Computed values

* VO (Pmmn): r²SCAN+U theoretical min. direct gap 2.70 eV